[harmonic transition-state theory on rev-vdW-DF2] Rh(C2H4)–acac bond cleavage in Rh(C2H4)(acac)*, leaving Rh(C2H4)* and acac*, on Rh(211), acac: acetylacetonate (remark: this method missed its lab check on barriers): log10 of the forward rate constant in s⁻¹ at 200 °C = 9.9, log10 of the forward rate constant in s⁻¹ at 300 °C = 10.5, log10 of the forward rate constant in s⁻¹ at 400 °C = 10.9, log10 of the reverse rate constant in s⁻¹ at 300 °C, per site at unit coverages = 6.7
[rev-vdW-DF2//r²SCAN+rVV10] amorphous TiO2 with 4.1 OH/nm², reaction [C4H9S]* + MoO2Cl2 → Cl* + [C4H9S]MoO2Cl at a full inhibitor layer of butanethiol (bound by BuSH + OH* → C4H9S* + H2O; 2.7 per nm²), 1.46 nm² of surface per supercell (remark: not checked against measurements; in the adsorbed product the ligand only bridges to the surface; one patch of a glass that a learned potential made): adsorbed-product state energy with respect to the isolated reactants = -1.18 eV
[DFT-r2SCAN] amorphous In-Ga-Zn oxide (In:Ga:Zn = 2:1:1), O atom (bonded to 1 In, 1 Ga and 2 Zn; 2.74 Å from the defect) at interstitial H (charge -1; as H on metal; nearest metals Zn at 1.6 Å, Ga at 1.8 Å, In at 3.0 Å, In at 3.2 Å and Zn at 3.3 Å) (remark: such values missed their lab check; a learned potential made the glass; usually not the lowest form at this charge): ¹⁷O quadrupole coupling C_Q (eQV_zz/h) = 2.52 MHz, asymmetry parameter η of the electric field gradient tensor = 0.79
[PBEsol on r²SCAN geometries] W(001)/o-Hf0.5Zr0.5O2/W(001) capacitor with an excess of 6.0 O/nm², model's only Zr atom bonded to six O in the orthorhombic Hf0.5Zr0.5O2 in a stack (remark: atoms' shifts narrowly missed their lab check; one small model of the interface; the stack has a lower, rebuilt form; the shift's zero is unsure by a few tenths of an eV): initial-state Zr 3d binding-energy shift (relative to the mean line 3 to 5.5 Å from the metal in the orthorhombic Hf0.5Zr0.5O2) = -0.15 eV